Computed values

Task: estimate the evGW@r²SCAN result for ScInSe2 (space group P63/mmc) (-1% biaxial strain in the (0001) plane).
Answer: calculated smallest direct gap 2.549 eV

Q: What does rev-vdW-DF2 give for Ag2As (space group P4/nmm) (remark: doubtful: it includes the strain energy of another functional's geometry)?
A: The formation energy is 0.14 eV/atom.

Task: estimate the RS-DDH result for tetragonal BaMgGeSe4 (space group P4/nbm).
Answer: calculated band gap 3.18 eV

Task: estimate the GGA-PBEsol result for orthorhombic Y2Co2SiGe (space group Imma).
Answer: formation energy -0.77 eV/atom

Task: estimate the PET-OMat-S (machine-learned potential) result for rhombohedral CoPt (space group R-3m).
Answer: lowest optical phonon at the zone centre (negative if imaginary) 55.74 cm⁻¹

Q: What does r²SCAN50 give for HgAs2S4 (space group C2/m)?
A: The calculated smallest direct gap is 4.444 eV.

Q: What does DFT-LDA give for rhombohedral RuAlCl6 (space group R-3m) (remark: not the ground state)?
A: The largest spin moment on one atom is 0.716 μB.

Q: What does CHGNet 0.3.0 (machine-learned potential) give for orthorhombic Sc2GaN3 (space group Immm) (biaxial ε∥ = +1.2%, (001) plane)?
A: The volume is 11.1 Å³/atom.